Computed values

Formula; System; Theory; Remark; Result
non-crystalline In-Zn oxide of metal composition In:Zn = 1:2; "O atom (neighbours Zn at 1.89 Å (which has 2 O), Zn at 1.99 Å (4 O), Zn at 2.06 Å (4 O), In at 2.11 Å (5 O); 2.77 Å from the defect) at an O vacancy holding one H (charge 0; as H on metal; the missing O was bonded to 1 In and 3 Zn; nearest metals Zn at 2.0 Å, Zn at 2.2 Å, Zn at 2.3 Å, In at 2.4 Å and Zn at 2.7 Å)"; r²SCAN; "not checked against measurements; a learned potential made the glass; it may ionize in a larger cell; this form is never the stable one in HSE06"; "¹⁷O isotropic hyperfine coupling constant -66.2 MHz; smallest-magnitude principal value of the ¹⁷O hyperfine tensor -51.7 MHz; ¹⁷O hyperfine principal value (intermediate in magnitude) -52.1 MHz; ¹⁷O hyperfine principal value (largest in magnitude) -94.8 MHz"
hydrogenated amorphous silicon, with 10% H (modelled as H12Si108); reaction Si-H + H2 → Si-H + H2 of one molecule with one Si-H bond, at one 1.5 Å bond picked for a low product, with the attacked Si bonded to 1 H and 3 Si, and the leaving H to 1 Si, at the transition state; r²SCAN+rVV10; "a learned potential made the glass; other bonds change too"; "Bader charge on the attacked Si atom 0.77 e; QTAIM charge of the leaving H atom -0.48 e; Bader charge of the molecule's attacking hydrogen -0.32 e; atoms-in-molecules (AIM) net charge of the transferred hydrogen 0.06 e"
SiHCl3/Si(100)-(2×1) with OH and H on opposite ends of each dimer and every OH on the same side of the row; adsorbed as the whole molecule, 0.85 per square nanometre; r²SCAN+rVV10; at best metastable, as a reacted form is lower in r2SCAN+rVV10; "Bader charge on the adsorbate (net, positive for electron loss) 0.00 e; E_vac(after adsorption) − E_vac(before adsorption) 0.24 eV"
Sc-doped wurtzite GaN with Sc on 16.7% of cation sites; film orientation (0001), biaxial strain +3%, one Ga40Sc8N48 SQS, switching path: uniform, via layered hexagonal; LDA; not checked against measurements; "barrier height for polarization switching 290.2 meV per formula unit; energy difference between the reversed and initial states at fixed dopant positions 0.0 meV per formula unit"
(111)-oriented TiN with O on every N site of the next growth layer and H attached to one of every three such O atoms; "Cl atom (bonded to Ti of the surface; accepting an H bond from O; one of 2 alike) of reacted Cl2 (split into 2 × Cl (on Ti)), at a coverage of 1.08/nm²"; PBEsol ΔSCF on r²SCAN+rVV10 geometries; "its lab check passed, but had no case like this; an idealized termination; other products may be lower"; Cl 2p3/2 binding energy (referenced to the Fermi level, calibrated to one measured line) 198.53 eV
InGaZnO4 (R3m) with Si on 25% of the Zn sites (3.1×10²¹ cm⁻³); crystal with Ga and Zn in separate layers, periodic array of neutral dopants, at the undoped r2SCAN lattice, no spin-orbit coupling; LAK on r²SCAN geometries; "not checked against measurements; the Fermi level is uncertain"; Fermi level position with respect to the conduction band edge (E_F − E_c) 2.534 eV
O* + NH2* → OH* + NH* on Si-terminated NiSi2(111); -; rev-vdW-DF2; this method missed its lab check; reaction barrier referenced to the separately adsorbed reactants 0.24 eV
a single Ir adatom on bare InP(110); including any reaction with the surface; r²SCAN+rVV10; "this method missed its lab check; an atom lies within the surface; it reacts with the surface, and a lower structure may well be missing"; binding energy relative to the free atom (positive = bound) 5.19 eV
N2O(ads) on a-HfO2, OH site density 6.7 /nm²; adsorbed as the whole molecule, 0.84 per square nanometre; ωB97M-V//r²SCAN+rVV10; "not checked against measurements; one small patch, and a learned potential made the glass"; adsorption energy E_ads (negative = exothermic) -0.48 eV
P42/nmc Hf0.5Zr0.5O2 containing 12.5 cation% P and compensating cation vacancies on 3.12% of the cation sites; zero pressure, one Zr14Hf13P4O64 SQS; r²SCAN+rVV10; the tetragonal cell is distorted, and is tetragonal only on average; V per cation 33.36 Å3
surface reaction HCO_ads → CH_ads + O_ads on IrAl(110), Al/Ir termination; -; harmonic transition-state theory on rev-vdW-DF2; this method missed its lab check on barriers; "log10 of the rate constant of the forward reaction in s⁻¹ at 200 °C 1.9; log10 of the rate constant of the forward reaction in s⁻¹ at 300 °C 3.8; log10 of the rate constant of the forward reaction in s⁻¹ at 400 °C 5.2; log10 of the reverse rate coefficient in s⁻¹ per surface site at 300 °C, for unit coverages of the reacting species 3.3"
Al substituting for one Si atom at a depth of 6.1 Å in Si-terminated CoSi2(111); -; rev-vdW-DF2; -; "perpendicular height of aluminum measured from the outermost atoms of the clean surface -6.08 Å; off-centre displacement of the aluminum atom 0.01 Å; shortest Al–Co distance 2.37 Å; shortest Al–Si distance 2.68 Å; partial charge on Al from Bader analysis 1.97 e; max. host atom displacement 0.08 Å"
gas-phase reaction SiH3(OEt) → SiH3(OH) + C2H4; -; PBE0-D3(BJ); not checked against measurements; "ΔH‡ (298 K), one step 257.5 kJ mol⁻¹; ΔS‡ (298 K, 1 bar), one step 8 J/(mol K)"
a-InGaZnO (In:Ga:Zn = 1:3:2); "Ga atom (bonded to 4 O; 3.60 Å from the defect) at an O vacancy holding two H (charge 0; as two H on metals; the missing O was bonded to 2 In and 1 Ga; nearest metals In at 1.8 Å, Ga at 1.8 Å, In at 2.3 Å, Ga at 3.1 Å and Ga at 3.2 Å)"; r²SCAN; "such values missed their lab check; a learned potential made the glass"; "NQCC C_Q for Ga-71 -15.7 MHz; asymmetry parameter of the nuclear quadrupole interaction 0.86"
α-cristobalite SiO2(101) with a surface NH2 density of 4.9 nm⁻²; gain peak (mostly the antisymmetric deformation of CH3 bonded to Si) in the infrared difference spectrum (after less before, reacting groups only, field normal to the surface, 20 cm-1 line width) of the step N-H* + SiMe3(NMe2) → N-SiMe3* + HNMe2, simulation cell of 1.6 nm²; r²SCAN+rVV10; "not checked against measurements; one of several forms of this termination; the product may have lower forms"; IR intensity gain per cell, expressed as a single line of equal peak height 3.2 km/mol
HfCp2Me2 adsorbed on Mo(110), with half a layer of O in threefold hollows (2×1); coverage 0.89 per nm², reacted: split into HfC11H13 (on O) and CH3 (on Mo), 1 Hf-C bond opened; r²SCAN+rVV10; "not checked against measurements; other products may be lower"; reactive chemisorption energy, gas-phase reference (negative = exothermic) -2.30 eV